Computed values

crystal & symmetry & case & functional & calculated band gap [eV] \\
\hline
monoclinic FrCsAu6Se4 & C2/m, No. 12 & - & HSE & 3.0 \\
orthorhombic Na2FeBr4 & Cmmm, No. 65 & ↑↑↓ & HSE & 3.7 \\
orthorhombic vanadium monosulfide (VS) & Pnma, No. 62 & under biaxial strain of -2.4% in the (010) plane, other dimensions fixed & GGA-PBEsol & 0.0 \\
triclinic C34H42N6NiS4 & P-1, No. 2 & at a pressure of 1.5 GPa & DD-r2SCANH & 2.2 \\